Computed values

- Nb5Cr (space group Cmmm), -1.2% biaxial strain in the (010) plane: r2SCAN (remark: without LO-TO splitting) top zone-centre optical mode 246 cm-1
- BaCaGe4Se10 (space group P1): r2SCAN (remark: without LO-TO splitting) top zone-centre optical mode 316 cm-1
- RbLi2YCl6 (space group R-3): r2SCAN (remark: without LO-TO splitting) top zone-centre optical mode 320 cm-1
- In4N3As (space group P3m1): PET-OMat-S (machine-learned potential) (remark: without LO-TO splitting) top zone-centre optical mode 507 cm-1